{"compound": "reduced-density amorphous InGaZnO4 (ρ = 5.24 g cm⁻³)", "system": "Ga atom (bonded to 4 O at 1.82 to 1.88 Å), defect-free quenched configuration #8", "method": "r²SCAN", "remark": "such values missed their lab check; a learned potential made the glass; the sign means little, as η is near 1", "C_Q(⁷¹Ga) [MHz]": -8.3, "asymmetry parameter η of the electric field gradient tensor": 0.93}